{"formula": "β-Ga₂O₃", "case": "oxygen vacancy migration, 2+ charge state", "xc": "RPA+ on r2SCAN's orbitals", "remark": "not checked against measurements", "migration barrier for a second-nearest-neighbor hop of 2.65 Å [eV]": 1.82}